AsBi4Ga3In2 (space group #160) was studied in MACE-MPA-0 (machine-learned potential), where its shear modulus (Hill average) equals 13.16 GPa, its Young's modulus (Hill average) equals 35.52 GPa, its elastic constant C11 equals 59.29 GPa, its elastic constant C12 equals 30.97 GPa, its elastic constant C13 equals 27.09 GPa and its elastic constant C33 equals 65.97 GPa.

Within PBEsol, O4PtRu (space group #65) is found to have a magnetic moment of 0.06 μB/atom.

Within B1WC, YScIn2N4 (space group I-4m2) (+3% biaxial strain in the (001) plane) is found to have a theoretical smallest direct gap of 2.394 eV.

Within PET-MAD-S 1.6 (machine-learned potential), As2Bi3La6Sb (space group #12) (at 3 GPa) (remark: without LO-TO splitting) is found to have a highest zone-center phonon of 151 cm-1.